{"formula": "Al₂CuPd", "sg": "P4/mmm", "case": "lattice parameters set to PdCuZn₂ values", "xc": "rev-vdW-DF2", "average DOS within approximately ±0.2 eV of the Fermi level [states/eV per atom]": 0.246, "Fermi velocity averaged over the Fermi surface [10⁵ m/s]": 10.43}
{"formula": "Al₂In₃Zr₃", "sg": "P6̄2m", "case": "lattice parameters set to Ti₃In₃Al₂ values", "xc": "LDA (VWN)", "average DOS within approximately ±0.2 eV of the Fermi level [states/eV per atom]": 0.612}
{"formula": "FeLa₂O₆Zn", "sg": "R3̄", "case": "5 GPa", "xc": "PBEsol", "average DOS within approximately ±0.2 eV of the Fermi level [states/eV per atom]": 0.543, "near-EF spin polarization [%]": -99.99, "largest single-site spin moment (m_max) [μ_B]": 1.622}
{"formula": "B11 TiAg", "sg": "P4/nmm", "case": "+2.4% shear strain between [100] and [001]", "xc": "LDA", "average DOS within approximately ±0.2 eV of the Fermi level [states/eV per atom]": 0.516, "Fermi velocity averaged over the Fermi surface [10⁵ m/s]": 3.585}
{"formula": "AlOSc₃", "sg": "Pm3̄m", "xc": "r²SCAN-L", "average DOS within approximately ±0.2 eV of the Fermi level [states/eV per atom]": 0.685}
{"formula": "In4Sb3As", "sg": "P3m1", "xc": "PBEsol", "average DOS within approximately ±0.2 eV of the Fermi level [states/eV per atom]": 0.044}
{"formula": "Hf₂InTi", "sg": "P4/mmm", "xc": "HSE06", "average DOS within approximately ±0.2 eV of the Fermi level [states/eV per atom]": 0.588, "Fermi velocity averaged over the Fermi surface [10⁵ m/s]": 4.392}
{"formula": "Ba₂NbO₄", "sg": "I4/mmm", "xc": "r²SCAN+rVV10", "average DOS within approximately ±0.2 eV of the Fermi level [states/eV per atom]": 0.403}
{"formula": "HfNiRh₂", "sg": "P4/mmm", "xc": "LDA", "average DOS within approximately ±0.2 eV of the Fermi level [states/eV per atom]": 0.992, "Fermi velocity averaged over the Fermi surface [10⁵ m/s]": 3.265}
{"formula": "NbSSe₃Sn", "sg": "P3m1", "xc": "PBEsol", "average DOS within approximately ±0.2 eV of the Fermi level [states/eV per atom]": 0.603}
{"formula": "CuInLaSr", "sg": "F4̄3m", "xc": "r²SCAN-L", "average DOS within approximately ±0.2 eV of the Fermi level [states/eV per atom]": 0.760, "Fermi velocity averaged over the Fermi surface [10⁵ m/s]": 3.940}
{"formula": "orthorhombic nickel germanide", "sg": "Pnma", "case": "uniaxial [010] strain of -3%", "xc": "r²SCAN+rVV10", "average DOS within approximately ±0.2 eV of the Fermi level [states/eV per atom]": 0.302, "applied uniaxial stress (σ > 0 for tension) [GPa]": -2.276}
{"formula": "Ag₂InSr", "sg": "F4̄3m", "xc": "LDA (VWN)", "average DOS within approximately ±0.2 eV of the Fermi level [states/eV per atom]": 0.625}
{"formula": "GaHf₂N", "sg": "R3m", "case": "7.5 GPa", "xc": "HSE06", "average DOS within approximately ±0.2 eV of the Fermi level [states/eV per atom]": 0.285, "Fermi velocity averaged over the Fermi surface [10⁵ m/s]": 6.069}
{"formula": "PdSbSr", "sg": "P6₃/mmc", "xc": "r²SCAN", "average DOS within approximately ±0.2 eV of the Fermi level [states/eV per atom]": 0.739, "directionally averaged bare plasma frequency [eV]": 4.502, "in-plane Drude plasma frequency [eV]": 5.431, "ħω_p,c [eV]": 1.342, "mean ρ0 × λ over crystal directions [10⁻¹⁶ Ω m²]": 16.91, "resistivity–mean free path product in the basal plane [10⁻¹⁶ Ω m²]": 12.53}
{"formula": "CoRh2Pt", "sg": "I-4m2", "xc": "LDA", "average DOS within approximately ±0.2 eV of the Fermi level [states/eV per atom]": 1.416, "Fermi velocity averaged over the Fermi surface [10⁵ m/s]": 3.263, "near-EF spin polarization [%]": -5.15, "largest single-site spin moment (m_max) [μ_B]": 1.489}
{"formula": "AgRh₂Y₃", "sg": "P4/mmm", "xc": "PBEsol", "remark": "doubtful", "average DOS within approximately ±0.2 eV of the Fermi level [states/eV per atom]": 0.726}
{"formula": "CrMn₂Ru", "sg": "Fm3̄m", "xc": "LDA", "remark": "doubtful", "average DOS within approximately ±0.2 eV of the Fermi level [states/eV per atom]": 1.470, "Fermi velocity averaged over the Fermi surface [10⁵ m/s]": 2.144, "near-EF spin polarization [%]": 56.39, "largest single-site spin moment (m_max) [μ_B]": 1.897}
{"formula": "GaGe₅", "sg": "P6̄m2", "xc": "LDA", "average DOS within approximately ±0.2 eV of the Fermi level [states/eV per atom]": 0.451}
{"formula": "LaScNi2Ga2", "sg": "P-3m1", "xc": "r²SCAN", "average DOS within approximately ±0.2 eV of the Fermi level [states/eV per atom]": 0.835, "directionally averaged bare plasma frequency [eV]": 3.533, "in-plane Drude plasma frequency [eV]": 3.780, "ħω_p,c [eV]": 2.978, "mean ρ0 × λ over crystal directions [10⁻¹⁶ Ω m²]": 14.94, "resistivity–mean free path product in the basal plane [10⁻¹⁶ Ω m²]": 14.22}
{"formula": "Al₃CuMo₄", "sg": "P3m1", "case": "lattice parameters set to Ti₄CuAl₃ values", "xc": "r²SCAN", "average DOS within approximately ±0.2 eV of the Fermi level [states/eV per atom]": 0.793}
{"formula": "PdSi₃Ti₄", "sg": "P4/mmm", "xc": "vdW-DF3-opt1", "average DOS within approximately ±0.2 eV of the Fermi level [states/eV per atom]": 0.737}
{"formula": "AlAs₄B₃", "sg": "R3m", "case": "20 GPa", "xc": "r²SCAN", "average DOS within approximately ±0.2 eV of the Fermi level [states/eV per atom]": 0.101}
{"formula": "Mg₆Pd₂Zn", "sg": "P3̄m1", "xc": "TM", "average DOS within approximately ±0.2 eV of the Fermi level [states/eV per atom]": 0.301}
{"formula": "Ag₂KSbSe₄", "sg": "I4̄2m", "xc": "optB88-vdW", "average DOS within approximately ±0.2 eV of the Fermi level [states/eV per atom]": 0.021}
{"formula": "CuGaMn", "sg": "P6₃/mmc", "xc": "r²SCAN", "average DOS within approximately ±0.2 eV of the Fermi level [states/eV per atom]": 0.485, "near-EF spin polarization [%]": -54.28, "largest single-site spin moment (m_max) [μ_B]": 3.804}
{"formula": "La₂Pd₂Si", "sg": "Immm", "xc": "WC", "remark": "doubtful: the average over energy may be far from the value at the Fermi level itself, and can even change the other way", "average DOS within approximately ±0.2 eV of the Fermi level [states/eV per atom]": 0.462}
{"formula": "LaCoIrGe2", "sg": "I-4m2", "xc": "r²SCAN-L", "average DOS within approximately ±0.2 eV of the Fermi level [states/eV per atom]": 0.523}
{"formula": "hexagonal diamond tin", "sg": "P6₃/mmc", "case": "-1% (0001) biaxial strain", "xc": "PBEsol", "average DOS within approximately ±0.2 eV of the Fermi level [states/eV per atom]": 0.058, "strain energy Es [meV atom⁻¹]": 2.598, "direction-averaged in-plane stress σip (positive for tension) [GPa]": -0.992}
{"formula": "Ag₂NiZn₃", "sg": "P4/mmm", "xc": "optB88-vdW", "average DOS within approximately ±0.2 eV of the Fermi level [states/eV per atom]": 0.382}
{"formula": "TaZr4Zn3", "sg": "P4/mmm", "xc": "PBEsol", "average DOS within approximately ±0.2 eV of the Fermi level [states/eV per atom]": 0.744, "GH [GPa]": 32.65, "polycrystalline Young's modulus (Hill) [GPa]": 89.73, "elastic constant C11 [GPa]": 139.1, "elastic constant C12 [GPa]": 127.6, "elastic constant C13 [GPa]": 102.6}
{"formula": "ZrZnCuIn", "sg": "F-43m", "xc": "rev-vdW-DF2", "average DOS within approximately ±0.2 eV of the Fermi level [states/eV per atom]": 0.373, "Fermi velocity averaged over the Fermi surface [10⁵ m/s]": 4.422}